DFT results

Crystal, Case, Method, Remark, Morse-estimated fundamental ν01 [cm⁻¹]
β-Si₃N₄(0001) covered with NH₂ (6.0 nm⁻²) and NH (6.0 nm⁻²), "band of the symmetric N-H stretch of weakly hydrogen-bonded NH2 bonded to Si (5 modes per cell) at the reacting site before the step N-MoF5* + NH3 → N-MoF4(NH2)* + HF (earlier: MoF6 binds at N-H and loses F as HF; one surface proton had also moved), 1.5 nm² cell", r2SCAN+rVV10, such values missed their lab check in r2SCAN+rVV10; rough for a hydrogen-bonded group, 3357
α-cristobalite SiO2(101) with 4.9 single silanols per nm², "band of the O-H stretch of weakly hydrogen-bonded OH bonded to Si (2 modes per cell) at the reacting site before the step Zn-O-H* + HfCl4 → Zn-O-HfCl3* + HCl (earlier: ZnMe2 binds at O-H and loses Me as CH4, then H2O replaces the grafted group's Me with OH, releasing CH4), 1.6 nm² cell", r2SCAN+rVV10, such values missed their lab check in r2SCAN+rVV10; rough for a hydrogen-bonded group, 3493